DFT results

| Crystal | System | Theory | Remark | Result |
|---|---|---|---|---|
| low-density a-InGaZnO4 (ρ = 5.53 g/cm³) | O atom (bonded to 1 In, 1 Ga and 1 Zn; 3.78 Å from the defect) at interstitial H (charge -1; as a hydroxyl; nearest metals Ga at 2.3 Å, Ga at 2.4 Å, Ga at 3.0 Å, Ga at 3.0 Å and Ga at 3.1 Å) | LAK on r2SCAN geometries | such values missed their lab check; a learned potential made the glass; metals trap two of the electrons, and in HSE06 such forms are almost never as stable as charge +1; includes a lasting rearrangement of the glass | NQCC C_Q for ¹⁷O 4.89 MHz |
| amorphous SiO2 with 4.1 OH/nm² | reaction [C4H10O3P]* + Ru(chd)(CO)3 → [C4H10O3P]Ru(chd)(CO)2* + CO (Ru(chd)(CO)3 = tricarbonyl(1,3-cyclohexadiene)ruthenium) at a full inhibitor layer of butylphosphonic acid (bound by BuPO3H2 + OH* → PC4H10O3* + H2O; 3.4 per nm²), less one molecule per cell,, 1.45 nm² of surface per supercell | HSE06-D3(BJ)//r2SCAN+rVV10 | not checked against measurements; one patch of a glass that a learned potential made; the slab has a lower form | ΔE_rxn (separated reactants → adsorbed products) 0.49 eV; reaction energy between isolated reactants and isolated products 0.71 eV |